r2SCAN run on Ni₃PtGe₂Si₂ (P4mm), Al-on-Si substitution (10-fold site), doped with 25% aluminum and biaxially strained by -1% in the (001) plane finished: DOS within ~0.4 eV of EF = 0.246 states/eV per atom
r2SCAN+rVV10 run on Ti3Co3Ge2Si (P3), neutral Co-on-Ti antisite, 27-atom cell (remark: doubtful: the average over energy may be far from the value at the Fermi level itself, and can even change the other way) finished: DOS within ~0.4 eV of EF = 0.697 states/eV per atom
LDA run on MoCrN₂ (P3m1), Mn-on-Cr substitution (site 1 of 2), 12.5% Mn doping (remark: doubtful) finished: DOS within ~0.4 eV of EF = 0.594 states/eV per atom
LAK run on TiGe2O6 (C2), (001) surface, 17.3 Å film (remark: doubtful: it includes the strain energy of another functional's geometry) finished: surface formation energy = 0.9 J/m²
PBEsol run on Ta3CN2 (Amm2) finished: DOS within ~0.2 eV of EF = 0.219 states/eV per atom
B3LYP run on In2Ga2Se3Te (P1), neutral Se-on-Te antisite, under +1% of biaxial strain in the (100) plane (on the ordered crystal's own axes), 32-atom cell finished: theoretical widest gap in the density of states around EF = 1.130 eV, theoretical E_gap (HOMO-LUMO) = 1.130 eV
PBEsol run on Cu₄I₃Cl (P4̄3m) finished: density = 5.733 g/cm³, average distance from each atom to its closest neighbor = 2.432 Å, unit-cell edge length a = 5.791 Å, average distance between I and its 4 nearest neighbours = 2.563 Å, average distance between Cl and its 4 nearest neighbours = 2.353 Å
PBEsol run on rutile vanadium(IV) oxide finished: DOS within ~0.4 eV of EF = 0.537 states/eV per atom, degree of spin polarisation around EF = 71.58 %, maximum local spin moment = 1.016 μ_B